DFT results

ordered RhGa$_{0.5}$Al$_{0.5}$ (Pmma) was studied in r2SCAN meta-GGA, where its permittivity at 633 nm (ε1) equals 2.1 and its permittivity at 633 nm (ε2) equals 13.

BaMgIn$_2$Ge (Imm2) was studied in r2SCAN meta-GGA, where its volume equals 27.6 Å³ per atom.

ordered ScGa$_{0.5}$Al$_{0.5}$ (P4/mmm) was studied in r2SCAN meta-GGA, where its states at the Fermi level per eV per atom of its element (Sc 3d) equals 0.56, its states at the Fermi level per eV per atom of its element (Ga 4s) equals 0.041, its states at the Fermi level per eV per atom of its element (Ga 4p) equals 0.13 and its states at the Fermi level per eV per atom of its element (Al 3p) equals 0.11.

LiYbS$_2$ (R-3m) was studied in r2SCAN meta-GGA, where its states at the Fermi level equals 0.44 per eV per atom.